First-principles data

Task: estimate the r²SCAN+rVV10 result for the band of the C-H stretch of CH bonded to two C and Hf (5 modes per cell) at the reacting site after the step O-Hf(C5H5)(NMe2)2* → O-HfH(C5H5)(NMe2)* + MeN=CH2 (earlier: HfCp(NMe2)3 binds at O-H and loses NMe2 as HNMe2) on OH-terminated α-cristobalite SiO2(101) with 4.9 single Si-OH groups per nm² (lateral cell size 1.6 nm²) (remark: such values missed their lab check in r2SCAN+rVV10; the product may have lower forms).
Answer: intensity-weighted mean harmonic frequency 3235 1/cm, fundamental frequency in the Morse oscillator model 3112 1/cm and harmonic band position after H → D exchange 2402 1/cm

Q: What does r²SCAN give for the complex formed by C at a substitutional site and a F interstitial in diamond cubic silicon (charge +1, C1 but nearly Cs symmetry, local vibrational mode: the 3rd highest of 4, mainly a stretch of Si-F)?
A: The harmonic vibrational frequency is 574 1/cm, the harmonic vibrational frequency (64-site supercell, single k-point) is 581 1/cm, the harmonic vibrational wavenumber after ¹²C → ¹³C isotopic substitution of the defect's C is 572 1/cm and the harmonic wavenumber for ²⁸Si → ³⁰Si substitution at a site 1.73 Å from the F atom of the defect is 570 1/cm.

Q: What does PBEsol at r²SCAN's lattice give for the complex formed by a C atom occupying a Si lattice site and an O atom occupying a N lattice site in β-silicon nitride (P63/m) (charge 0, Cs symmetry, local vibrational mode: the only one, mainly a stretch of N-C) (remark: may lie within the host's longitudinal optical band)?
A: The harmonic vibrational frequency is 1185 1/cm.

Q: What does PBEsol at r²SCAN's lattice give for the complex formed by a Si atom occupying a Hf lattice site and an Y atom occupying a Hf lattice site in monoclinic hafnia (P21/c) (charge -1, C1 symmetry, local vibrational mode: the highest of 3, mainly a stretch of O-Si) (remark: its lab check passed, but had no case like this; the structure may be metastable in r2SCAN)?
A: The harmonic vibrational frequency is 895 1/cm.

Task: estimate the PBEsol at r²SCAN's lattice result for the complex formed by a C atom occupying an Al lattice site and an Al vacancy defect in alpha-aluminum oxide (R-3c) (charge -2, C3 symmetry, local vibrational mode: the highest of 2, 2-fold degenerate) (remark: its lab check passed, but had no case like this).
Answer: harmonic vibrational frequency 1471 1/cm